Calculated properties

We ran r2SCAN meta-GGA on AlB2-type TiB2 [#191] and found that its average interband dielectric loss factor ε″ over the 800–2500 nm band is 39.
We ran r2SCAN meta-GGA on hexagonal Mg14SiBi [#187] and found that its number of electrons per f.u. not assigned to any atom is 7.90.
We ran r²SCAN+U on trigonal K3SrNp2O9 [#156] and found that its depth of the other spin channel's band edge below the valence band maximum is 0.01 eV and its energy separation between the spin-up and spin-down conduction band minima is 0.06 eV.
We ran r2SCAN meta-GGA on trigonal RaMnPoO6 [#149] and found that its energy separation to the next valence band of the same spin is 0.02 eV.